Formula & Symmetry & Case & Theory & Result \\
\hline
Ag$_{4}$Ge$_{3}$Te$_{8}$Ti & R$\bar{3}$m & (11$\bar{2}$3) slab & DFT (r2SCAN) & surface formation energy 0.29 J m-2 \\
Co3NiIr2 & Pm & - & DFT (r2SCAN) & largest site-resolved magnetic moment 2.07 μB; saturation magnetization 1.28 T; absolute value of the spin polarization at E$_{F}$ 25 %; E(lowest non-FM order) − E(FM) 100 meV per magnetic atom \\
Ca$_{6}$O$_{8}$Sn & Fm$\bar{3}$m & (100) slab & DFT (r2SCAN) & surface formation energy 0.80 J m-2 \\
HfN$_{3}$Sc$_{2}$ & P6$_{3}$/mmc & - & DFT (r2SCAN) & shear modulus G 170 GPa; elastic modulus 410 GPa \\
CdMg$_{2}$S$_{3}$ & Fdd2 & (010) slab & DFT (r2SCAN) & surface formation energy 0.58 J m-2 \\
AlLi$_{8}$ & I4/mmm & (110) slab & DFT (r2SCAN) & vacuum work function 3.11 eV \\
Zn2GeSe4 & I-4 & - & r2SCAN+rVV10 & mass density 5.26 g/cm^3; E$_{compound}$ − E$_{competing}$ phases 7 meV per atom; cohesive energy 3.20 eV atom⁻¹ \\
Be$_{5}$Cd$_{2}$Hg$_{3}$Te$_{10}$ & Pna2$_{1}$ & - & r2SCAN+rVV10 & net spin moment 0.00 Bohr magnetons per atom \\